According to LAK on r2SCAN geometries, an In atom (neighbours O at 2.06, 2.13, 2.13, 2.24 and 2.33 Å; nearest metal In at 3.22 Å; 2.09 Å from the defect) at an O vacancy (charge +1; the missing O was bonded to 2 In, 1 Ga and 1 Zn; nearest metals In at 1.8 Å, In at 2.1 Å, Ga at 2.1 Å, Zn at 2.7 Å and In at 3.1 Å) in non-crystalline InGaZnO₄ (remark: a learned potential made the glass) has a net s spin on the atom (in its PAW sphere) of 0.042 electrons, a net p spin on the atom (in its PAW sphere) of 0.032 electrons and a net d spin on the atom (in its PAW sphere) of 0.010 electrons.
According to HSE06 at r2SCAN's lattice, a F substitutional on O paired with an Al substitutional on Si in quartz (silicon(IV) oxide) in P3₂21 (charge 0, C1 symmetry, atom: the defect's Al, with 3 O and 1 F as neighbours) has a single-atom (Einstein) wavenumber (stiffest axis, with all other atoms held) of 657 cm-1.